Computed values

* GaAcSrO4 (I4mm, No. 107): r²SCAN+D3(BJ) wavenumber of the lowest-lying optical phonon at the Brillouin zone centre (negative if imaginary) 102.0 1/cm, relative permittivity ε_r (electronic contribution, averaged over directions) 4.081, directionally averaged long-wavelength refractive index 2.020, refractive index difference n_e − n_o 0.013
* SnIrZrLi (F-43m, No. 216): PET-OMat-S (machine-learned potential) wavenumber of the lowest-lying optical phonon at the Brillouin zone centre (negative if imaginary) 145.5 1/cm, mean phonon thermal conductivity κ_ph at a temperature of 300 K 8.485 W m-1 K-1, average lattice thermal conductivity of the isotopically pure crystal at room temperature 8.830 W m-1 K-1
* Mg3BN3 (P4/mmm), at 4 GPa: r²SCAN unit-cell edge length a 3.046 Å, cell parameter along the c axis 7.775 Å, theoretical density 2.895 g/cm3, mean nearest-neighbour (NN) spacing 1.738 Å, shortest Mg nearest-neighbour distance 2.000 Å, longest Mg–X distance (X = first-shell neighbor) 2.223 Å; vs measured: Mg3BN3 (tetragonal, high-pressure phase): density = 2.75 g/cm³
* NaK3S4O10 (Pm, No. 6): r²SCAN wavenumber of the lowest-lying optical phonon at the Brillouin zone centre (negative if imaginary) -46.96 1/cm, relative permittivity ε_r (electronic contribution, averaged over directions) 2.452, directionally averaged long-wavelength refractive index 1.566
* GaIn4P4Sb (R3m, No. 160): LDA calculated band gap 0.00 eV
* platinum monosulfide (PtS) (P4_2/m, No. 84): HSE06 calculated min. direct gap 1.349 eV; vs measured: PtS (P42/mmc): band gap = 0.64 eV (thermal gap)
* InGaAl2P4 (Amm2): PBEsol G_VRH 42.74 GPa, Young's modulus (Voigt–Reuss–Hill average) 108.9 GPa, Poisson's ratio ν_H in the Hill approximation 0.274, empirically predicted hardness H_V 6.454 GPa, longitudinal wave speed c_L in a polycrystal 6.267 km/s
* GaCuC4N4 (P-43m, No. 215), +0.75% [111] uniaxial strain: PBEsol cell volume per atom 19.5 Å^3/atom